Computed values

Compound & Symmetry & System & Method & Remark & Result \\
\hline
otherwise H-saturated Si(001)(2×1) & - & reaction Al(CH3)3(g) → Al(CH3)2* + CH3* (dissociative adsorption) at neighbouring atoms of two dimers in one row (bare Si and bare Si), A = 2.36 nm² per surface cell & r2SCAN+rVV10 & this method missed its lab check on barriers; no saddle was found & barrier height with respect to the start of the path 0.00 eV \\
a-InZnO (In:Zn = 1:1) & - & Zn atom (neighbours O at 1.92, 1.96 and 1.97 Å; H at 1.64 Å; nearest metal Zn at 2.71 Å; 1.64 Å from the defect) at interstitial H (charge -1; as H on metal; nearest metals Zn at 1.6 Å, In at 1.9 Å, Zn at 2.2 Å, In at 3.2 Å and In at 3.2 Å) & r²SCAN & such values missed their lab check; a learned potential made the glass; usually not the lowest form at this charge & zinc-67 quadrupolar coupling C_Q -10.0 MHz; quadrupole asymmetry parameter η 0.76 \\
lone Co adatom on two epitaxial Ru monolayers strained to the in-plane lattice of the underlying Cu(111) & - & - & RPBE & not checked against measurements; the adatom is partly embedded, or the surface buckles under it; probably depends on the cell's size; the added element's arrangement is assumed & adatom migration barrier for hopping in the most favorable direction 0.859 eV; exchange diffusion barrier with a surface atom 1.396 eV \\
clean Si(001)-2×1 & - & reaction C (second layer) + Si (top layer) → C (top layer) + Si (second layer) (direct exchange between the top two layers; the two bonded atoms swap places directly, with no adatom or vacancy to help), 2.36 nm² cell & RPBE//r2SCAN+rVV10 & not checked against measurements; a bare dimer is flat rather than buckled in some state; the reference surface relaxed to a lower form & ΔrE -0.33 eV \\
diamond (carbon) & - & Sn_C-Be_C, charge +1, spin 1/2, about Cs symmetry, nucleus: C with 3 C at 1.50 to 1.52 Å and 1 Sn at 2.00 Å, with the most spin, mean of 2 alike & r2SCAN on HSE06 geometries & in a test radical the isotropic part was over 25% off the all-electron value & isotropic HFCC for ¹³C 33.7 MHz; ¹³C anisotropic hyperfine parameter b (A∥ = a + 2b) 20.4 MHz \\
reaction Cu(hfac)(vtms)* → Cu(CF3C(O)CC(CF3)O)(vtms)* + H* on Al-terminated θ-CuAl2(001) precovered with 13.7 H per nm² & - & 1.83 nm² cell, hfac: hexafluoroacetylacetonate, vtms: vinyltrimethylsilane, SiC5H12 & RPBE//rev-vdW-DF2 & the barrier may be far too high, as the path may not begin at the reactant's lowest pose; the surface itself rearranges; the layer rearranges into a higher form than its reference, and a lower one may exist; may include a further rebuilding of the surface & transition-state level on the energy profile, with the gas-phase reactant as zero 3.38 eV \\
α-quartz silica & P3221 & C_O-As_Si, spin state with total moment 1 μB for defect charge 0 and 0 μB for defect charge -1 & DD-r2SCAN & it has rearranged away from the named sites; such barriers missed their lab check, and real ones can be far lower & Eb,n (classical, CC diagram, q = 0 before capture) 0.95 eV; Marcus barrier for conduction-band electron capture by the 0 charge state 0.93 eV \\
amorphous In-Ga-Zn oxide (In:Ga:Zn = 3:1:1) & - & In atom (bonded to 5 O at 2.09 to 2.16 Å), defect-free, quenched sample 8 & r2SCAN with semicore states & such values missed their lab check, which had only other elements; a learned potential made the glass & C_Q (e²qQ/h) of ¹¹⁵In 266 MHz \\
HfO2 & Pca21 & Sr on Hf's site next to Ta on Hf's site, charge -2, spin 1/2, about C1 symmetry, nucleus: Hf with 7 O at 2.04 to 2.26 Å, 3.46 Å from the atom with the most spin & DD-PBE0 on HSE06 geometries & the electron may be partly the host's own & integrated spin magnetization in the atom's Voronoi volume 0.005 electrons \\
3C-gallium phosphide & - & O_P-Mg_Ga, lowest-energy configuration for each charge state & HSE & not checked against measurements & algebraically smallest eigenvalue of Pij, the elastic dipole tensor, in the 0 charge state (positive if the crystal expands) -8.0 eV; middle principal value of the elastic dipole tensor Pij at q = 0 (positive = expands the crystal) -8.0 eV; elastic dipole tensor, max. principal value (q = 0, > 0 for expansion) -6.2 eV \\
adsorbate-free α-Al2O3(1-102) & - & ordered monolayer of the sulfonic acid C12H26O3S (R-SO3H → RSO3* + H*, R = dodecyl, H* on a surface anion), molecules packed at 2.74 per nm², 2 to a cell & rev-vdW-DF2 & not checked against measurements & monolayer formation energy per molecule from the uncoated substrate and the vapor (negative values favorable) -4.17 eV; grafting energy per unit area from the vapour onto the ungrafted surface (negative = favourable) -11.4 eV/nm² \\
free-standing TiO2(110) thin film (rutile, P42/mnm, 6 cation layers) & - & 2×1 cell, bare, doped with 1 N for O and 1 F for O per 38 Å² cell, dopants in the second cation layer & r2SCAN on r2SCAN+rVV10 geometries & not checked against measurements & N doping energy relative to HF and NH3 as reactants and H2O as product 1.601 eV per N; vacuum-level offset of the doped film minus that of the undoped film (dopant-side face relative to the opposite face) 0.00 eV \\
a-In–Ga–Zn–O with cation ratio In:Ga:Zn = 1:3:2 & - & Ga atom (bonded to 4 O and 1 H; to 4 O without the defect; 1.83 Å from the defect) at an O vacancy with one H 2.6 Å away (charge -1; as H on metal; the missing O was bonded to 1 Ga and 3 Zn; the metals nearest to the vacant site are Ga at 1.5 Å, Zn at 1.7 Å, Zn at 1.8 Å, Zn at 3.0 Å and Ga at 3.3 Å) & r²SCAN & such values missed their lab check; a learned potential made the glass; metals trap two of the electrons, and in HSE06 such forms are almost never as stable as charge +1 & gallium-71 quadrupolar coupling C_Q -32.2 MHz; quadrupole asymmetry parameter η 0.33 \\
zinc-blende gallium arsenide & - & Be_Ga-As_Ga, charge 0, spin 1/2, about Cs symmetry, nucleus: Ga with 4 As at 2.45 to 2.46 Å, 14.16 Å from the atom with the most spin & r2SCAN on HSE06 geometries & - & integrated spin magnetization in the atom's Voronoi volume 0.005 electrons \\
near-interfacial H_i defect in an a-HfO2/a-Al2O3 stack & - & on the a-Al2O3 side, 1.9 Å from interface 1, bonds: 1 O at charge +1, 2 Al at charge -1 & r²SCAN & one site in one model; the H stays a proton, with its electrons on the stack's own atoms; not converged with the cell's size; the same calculation in HSE06 missed its lab check & spacing of the (q/q−1) and (q+1/q) charge transition levels, U_eff = ε(q/q−1) − ε(q+1/q), at q = 0 -2.99 eV \\
cristobalite-like germanium diselenide & I-42d & Au_Ge & G₀W₀@r2SCAN + r2SCAN+rVV10 relaxation energies & spin-orbit coupling matters here, and is left out; less sure for a partly filled d or f shell; a charge may not be stable; not converged with the cell's size; not checked against measurements & (+2/+1) CTL above the VBM 0.06 eV; (−2/−3) CTL above the VBM 2.44 eV \\
gaseous ZrF(NMe2)2 & - & name: bis(dimethylamido)fluorozirconium & binary-encounter-Bethe (BEB) theory on G0W0 levels//ωB97X-D3(BJ) & not checked against measurements & peak value of the total electron ionisation cross-section Q_ion 23.8 Å²; electron energy at the peak of the ionisation cross section 74 eV \\
polar Pca2_1 Hf0.5Zr0.5O2(001) slab between two RuAl(110) electrodes held at the same potential & - & 8 cation planes thick, ordered alloy, CsCl-type RuAl strained to fit the film, abrupt single-domain model, polarization counted from cubic fluorite, with 1/2 O removed and 1/2 F added for each outermost cation at its top interface, polarized away from the top interface, planes counted from the interface that the polarization points away from & r2SCAN+rVV10 & not checked against measurements & mean QTAIM charge of the cations in cation plane 7 2.66 e; mean QTAIM charge of the cations in cation plane 8 2.34 e \\
a-SiO2-coated MoS2 monolayer & - & S atom (bonded to 3 Mo at 2.35 to 2.36 Å; 1.0 Å from the defect's centre; 1.8 Å into the monolayer MoS2 from the interface) at an S vacancy (charge +1; spin moment 1 μB; 1.5 Å into the monolayer MoS2 from the interface) in a stack & PBEsol ΔSCF on HSE06+D3(BJ) geometries & atoms' shifts narrowly missed their lab check; one small model of the interface; includes a wider rearrangement of the stack; atoms move off their sites & S 2p initial-state shift referenced to the same atom without the defect 0.33 eV; S 2p ΔBE, final-state part (with defect minus without, same atom) -0.19 eV \\
single interstitial Ru atom in a-TeO2 & - & EF halfway between the valence and conduction band edges & r²SCAN & not checked against measurements; a learned potential made the glass & stable charge state q 1 e \\
SiOₓ glass (x = 1.5, simulated as Si44O66) & - & reaction Si-Si + HCl → Si-Cl + H-Si of one molecule with one Si-Si bond, average of 3 typical bonds & rev-vdW-DF2 on r2SCAN+rVV10 geometries & barely checked against measurements; the glass is a bond-switching model; probably about 0.2 eV too low, to judge by coupled cluster on molecules; many such bonds gave no path & TS energy (relative to the isolated molecule and bare glass) 1.69 eV; Ea (from the molecule's lowest state next to the bond) 1.54 eV \\
the aqueous cleavage of the Sn-N bond of Sn(OH)3-NHSn(OH)3 (a cluster model of the oxidised surface of a nitride of Sn) by HF & - & 3 further explicit waters, etchant at 1 mol/L, a path on which the metal first binds the new group & PBE0-D3(BJ)/SMD//B3LYP-D4 & this method missed its lab check; includes the metal's uptake of water; the metal may hold too few waters; forms with a further bridge, which can be much lower, were left out & G_rel of the intermediate after coordination of a new non-water ligand to the metal and before bond cleavage (25 °C, reference: separated reactants) -114.3 kJ mol⁻¹; relative Gibbs energy of TS2 (Sn-N cleavage and H transfer, 25 °C, separated reactants = 0) -46.4 kJ mol⁻¹; Gibbs free energy change from the separated reactants to the product complex at 25 °C -122.4 kJ mol⁻¹ \\
wurtzite-type AlN with calcium substituted on 16.7% and silicon on 16.7% of the cation sites & - & (0001) film, -1% biaxial strain, Al32Ca8Si8N48 SQS cell, homogeneous polarization switching via the h-BN-like structure & r2SCAN+rVV10 & this method missed its lab check; real films switch at far lower fields & intrinsic Ec from the steepest slope of the path (forward) 52.1 MV/cm; backward-switching intrinsic Ec, from the steepest gradient of the energy–polarization path 54.8 MV/cm \\
a-InZnO (In:Zn = 2:1) & - & O atom (bonded to 2 In and 2 Zn at 1.98 to 2.27 Å), pristine, quenched model 4 & r2SCAN with semicore states & such values missed their lab check; a learned potential made the glass; the sign means little, as η is near 1 & ¹⁷O quadrupolar coupling constant C_Q -2.60 MHz \\